First-principles data

| Crystal | System | Method | Remark | Result |
|---|---|---|---|---|
| α-cristobalite SiO2(101) surface with a single-silanol density of 4.9 nm⁻² | reaction O-H* + SiMe3Cl + MeNH2 → O-SiMe3* + MeNH2·HCl (first ligand exchange), 1.63 nm² supercell | r2SCAN+rVV10 | - | q_B(reacting O, TS) -1.59 e; q_B(reacting H, TS) 0.55 e; q_B(reacting Si, TS) 2.92 e; q_B(reacting Cl, TS) -0.77 e; q_B(reacting N, TS) -1.14 e |
| amorphous HfO2 with 6.7 OH per nm² | reaction Hf(NMe2)4 → HfC8H24N4(H)* (in which the surface's O-H bond parts, with what it took from the surface in brackets; Hf(NMe2)4 = tetrakis(dimethylamido)hafnium) at a full inhibitor layer of 3-hexyne (bound by hexyne + H* → C6H11*; 2.5 per nm²), 1.19 nm² cell | r2SCAN+rVV10 | one patch of a glass that a learned potential made | QTAIM charge of the reacting O atom at the transition state -1.32 e; QTAIM charge of the reacting H atom at the transition state 0.56 e; QTAIM charge of the reacting N atom at the transition state -1.20 e |
| amorphous Al2O3 with 7.2 OH/nm² | reaction O-[C3H7Cl2Si]* + MoCl5 → O-MoCl4* + [C3H7Cl2Si]Cl at a full inhibitor layer of trichloro(propyl)silane (bound by Si(nPr)Cl3 + H* → SiC3H7Cl2* + HCl; 2.7 per nm²), less one molecule per cell,, surface cell area 1.11 nm² | r2SCAN+rVV10 | an unconfirmed saddle; one patch of a glass that a learned potential made; the slab has a lower form | QTAIM charge of the reacting O atom at the transition state -1.27 e; QTAIM charge of the reacting Si atom at the transition state 2.94 e; QTAIM charge of the reacting Mo atom at the transition state 2.24 e; QTAIM charge of the reacting Cl atom at the transition state -0.65 e |